Calculated properties

Q: What does WC give for the Li₂AgSn₂ (001) surface (I4₁/amd) (9.9 Å slab) (remark: doubtful: it includes the strain energy of another functional's geometry)?
A: The surface energy is 1.11 J/m².

Q: What does DFT (LDA) give for the (001) surface of SiGe (C2/m) (20.1 Å film, hydrogen-capped)?
A: The electron affinity is 3.54 eV.

Q: What does DFT-PBEsol give for Pb substituting for Bi in BiTaN2S (P-6m2) (1 in 6)?
A: The substitution energy is 0.25 eV.

Task: estimate the DFT (LDA) result for GaY₂N₃ (P3m1).
Answer: calculated widest gap near the Fermi level 0.971 eV and calculated gap between filled and empty levels 0.971 eV

Q: What does MACE-MPA-0 (machine-learned potential) give for MoGeSi (Pnma) (remark: without LO-TO splitting)?
A: The highest zone-center phonon frequency is 333 cm⁻¹.

Task: estimate the PBE+D3 result for InGaO₃ (R3̄) (remark: doubtful: it includes the strain energy of another functional's geometry).
Answer: formation energy -1.67 eV per atom

Q: What does MACE-MPA-0 (machine-learned potential) give for the PdNi (112̄0) surface (R3̄m) (8.0 Å slab)?
A: The surface energy is 1.70 J/m².

Task: estimate the r2SCAN+D4 result for a neutral gallium vacancy (V_Ga) (site 2 of 3) in ordered Ga₁.₅Al₀.₅O₃ (R3) (pure-element reservoirs, 40-atom supercell) (remark: doubtful: it includes the strain energy of another functional's geometry).
Answer: formation energy 9.83 eV